Simulation summary

r2SCAN meta-GGA gives RbLi2F3 (Immm) an atomic volume of 12 Å3/atom.

SOGGA gives FrAgSnCl4F2 (C2) an atomic volume of 29 Å3/atom.

r2SCAN meta-GGA gives Ta4GaGeC2 (Amm2) an atomic volume of 14 Å3/atom.

DFT (PBEsol) predicts that MgZnO2 (Pmmn) has an atomic volume of 10 Å3/atom.

EAM (force field) gives Fe2NiPt (P4/mmm) an atomic volume of 12 Å3/atom.

PET-OMat-S (machine-learned potential) predicts that La4RhAg3 (Pmm2) has an atomic volume of 28 Å3/atom.

SevenNet-0 (machine-learned potential) gives NaLiO2 (P6_3/mmc) an atomic volume of 11 Å3/atom.

SevenNet-0 (machine-learned potential) predicts that CoPTe (Pca2_1) has an atomic volume of 16 Å3/atom.